Simulation summary

At the optB88-vdW//rev-vdW-DF2 level, the reaction Rh(Cp)* + O* → Rh* + cyclo[CH(O)CHCHCHCH]* on Rh(100) (remark: the same calculation in rev-vdW-DF2 missed its lab check) shows an E_TS − E_IS, with the reactants adsorbed separately as the initial state of 1.88 eV.

According to RPBE//rev-vdW-DF2, the reaction Ir(C2H4)2(acac)* + H* → Ir(C2H4)2* + Hacac* on Ir(211) precovered with 5.5 H per nm² (1.82 nm² cell, Hacac: acetylacetone (enol), acac: acetylacetonate) (remark: the barrier may be too low, as DFT didn't follow the whole path; DFT didn't follow the whole path) has an E_TS − E_IS, with the reactants adsorbed separately as the initial state of 0.86 eV.

According to r²SCAN+rVV10//rev-vdW-DF2, the surface step ZrBr4* + AlI3* → AlBrI3* + ZrBr3* at the Al-terminated (110) facet of D0_23-type ZrAl3 (remark: the same calculation in rev-vdW-DF2 missed its lab check; further bonds break past the saddle) has an E_TS − E_IS, with the reactants adsorbed separately as the initial state of 1.80 eV.

At the rev-vdW-DF2 level, the reaction ZrCpCl3* + H* → ZrCl3* + CpH* on Si-terminated ZrSi2(021) (axes c < a < b) (remark: this method missed its lab check; the saddle is only one stage's, and another may be higher; DFT didn't follow the whole path) shows an E_TS − E_IS, with the reactants adsorbed separately as the initial state of 2.22 eV.

At the RPBE//rev-vdW-DF2 level, MoF6* + SiH3* → MoF5* + SiH3F* on Mo5Si3(110) (Si termination) (remark: a lower path, on which other bonds change too, may exist; further bonds break past the saddle) shows an E_TS − E_IS, with the reactants adsorbed separately as the initial state of 1.47 eV.

According to rev-vdW-DF2, the reaction Ti(CH3CH(CH3)O)* + H* → Ti* + CH3CH(CH3)OH* on Si/Ti-terminated Ti5Si3(0001) (remark: this method missed its lab check; the program warned about an electronic state; the saddle is only one stage's, and another may be higher; DFT didn't follow the whole path) has an E_TS − E_IS, with the reactants adsorbed separately as the initial state of 2.53 eV.

At the optB88-vdW//rev-vdW-DF2 level, the reaction NiCp2* + H* → Ni(Cp)* + CpH* on Ni/Si-terminated NiSi(111) precovered with 2.6 H per nm² (lateral cell area: 1.54 nm²) (remark: the same calculation in rev-vdW-DF2 missed its lab check on clean surfaces' barriers; the layer rearranges into a higher form than its reference, and a lower one may exist; the path may rise further; the barrier may be too low, as DFT didn't follow the whole path; only an estimate, as no saddle converged) shows an E_TS − E_IS, with the reactants adsorbed separately as the initial state of 1.00 eV.

At the RPBE//rev-vdW-DF2 level, the WF6 + Zn → WF5 + ZnF reaction with all species adsorbed on W(110) (remark: an adsorbed state has a lower form, perhaps behind a barrier; only an estimate, as no saddle converged; further bonds break past the saddle) shows an E_TS − E_IS, with the reactants adsorbed separately as the initial state of 0.23 eV.